Calculated properties

Cd₄S₂SeTe (P3m1), Ga_Cd defect (next to 1 S and 3 Se), sublattice concentration 1/16
functional: MACE-MPA-0+D3(BJ) (machine-learned potential)
substitution energy: 0.27 eV